Calculated properties

* BaSrCaWO₆ [I4̄, #82]: r2SCAN density 6.266 g/cm³, mean distance to the nearest neighbour 2.117 Å, lattice constant a 5.846 Å, lattice constant c 8.451 Å, mean distance from Ba to its 12 nearest neighbours 2.966 Å, mean distance from Sr to its 12 nearest neighbours 2.957 Å
* silver erbium telluride (AgErTe₂) [R3̄m, #166]: PBEsol density 8.024 g/cm³, mean distance to the nearest neighbour 3.000 Å, lattice constant c 19.96 Å, mean distance from the Ag site to its 6 nearest neighbours 2.980 Å; vs measured: AgErTe2 (trigonal, CuScS2 type, P3m1): density 7.8 g/cm³ (single crystal, X-ray)
* gallium aluminum antimonide (Ga₅AlSb₆) [P3m1, #156]: r2SCAN density 5.291 g/cm³, mean distance to the nearest neighbour 2.655 Å, lattice constant a 4.327 Å, lattice constant c 21.41 Å, mean distance from the Sb site to its 4 nearest neighbours 2.659 Å
* Ti₂SSe₂Te [P3m1, #156]: r2SCAN+D3(BJ) density 5.091 g/cm³, mean distance to the nearest neighbour 2.536 Å, lattice constant a 3.550 Å, lattice constant c 12.35 Å, mean distance from the Ti site to its 6 nearest neighbours 2.569 Å